| Crystal | Symmetry | Theory | Theoretical band gap [eV] | measured |
|---|---|---|---|---|
| Xe | No. 229 | HSEsol | 7.32 | Xe (fcc, Fm-3m): band gap = 9.3 eV |
| C3H2F6O4S2 | No. 4 | LDA | 5.46 | - |